First-principles data

Calculations on Zr3TiN (space group P21/m) with r²SCAN yield a bulk modulus B of 126 GPa. With r2SCAN+rVV10, we obtain for CuPt-ordered GaAs$_{0.5}$P$_{0.5}$ (space group R3m, rhombohedral) a bulk modulus B of 82 GPa. Calculations on In$_{3}$AsP$_{2}$ (space group Cc, monoclinic) with r2SCAN+rVV10 yield a bulk modulus B of 67 GPa. With r²SCAN, we obtain for FeCo$_{3}$Al$_{2}$ (space group P$\bar{3}$m1, trigonal) a bulk modulus B of 192 GPa.